triclinic SrMo2O5(SeO3)2 in P-1, No. 2
functional: r²SCAN+rVV10
elastic constant C45: 5.2 GPa
elastic constant C46: -2.3 GPa
elastic constant C56: 1.5 GPa

Rh2In5 in C2/m
functional: r2SCAN
elastic constant C44: 62.6 GPa
elastic constant C55: 21.6 GPa
elastic constant C66: 45.9 GPa
elastic constant C15: -12.2 GPa
elastic constant C25: 2.7 GPa
elastic constant C35: 11.6 GPa

monoclinic GaRuO4 in P21/c, No. 14
functional: r2SCAN
elastic constant C46: -39.4 GPa

Ta3Nb5 in P4/mmm
functional: r2SCAN
elastic constant C11: 259 GPa
elastic constant C12: 147 GPa
elastic constant C13: 146 GPa
elastic constant C33: 260 GPa
elastic constant C44: 32.2 GPa
elastic constant C66: 35.4 GPa

monoclinic Cd4GeS6 (cadmium thiogermanate) in Cc, No. 9
functional: r2SCAN
elastic constant C11: 66.0 GPa
elastic constant C12: 30.5 GPa
elastic constant C13: 24.6 GPa
elastic constant C22: 62.5 GPa
elastic constant C23: 27.0 GPa
elastic constant C33: 69.2 GPa

La3Au4Sn2 in C2/m
functional: r2SCAN
elastic constant C11: 123 GPa
elastic constant C12: 69.7 GPa
elastic constant C13: 46.8 GPa
elastic constant C22: 153 GPa
elastic constant C23: 67.5 GPa
elastic constant C33: 110 GPa

trigonal Sr6Ru3O14 in P3, No. 143
functional: r2SCAN
elastic constant C15: 3.8 GPa

triclinic InGa7O12 in P-1, No. 2
functional: r2SCAN
elastic constant C45: -18.1 GPa
elastic constant C46: 0.2 GPa
elastic constant C56: 8.5 GPa